Computed values

r2SCAN on HSE06 geometries gives the Mg_Al-Va_N complex in wurtzite aluminum nitride (spin-1/2 center with charge +1, near-Cs symmetry) a sum of Al atomic spin populations of 0.56 electrons, a sum of Mg atomic spin populations of 0.14 electrons and a sum of N atomic spin populations of 0.29 electrons.
r2SCAN on HSE06 geometries predicts that the Ga_Al-Mg_Al complex in sapphire (alumina) (q = +1, S = 1, approximate C1 symmetry) has a sum of Al atomic spin populations of -0.04 electrons, a sum of Ga atomic spin populations of 0.00 electrons, a sum of Mg atomic spin populations of 0.00 electrons and a sum of O atomic spin populations of 2.04 electrons.